DFT results

Aluminum substituting for silicon in ZrCoSi in P4/nmm (1 in 8) was studied in LDA (remark: doubtful: it includes the strain energy of another functional's geometry), where its substitution energy equals 1.42 eV.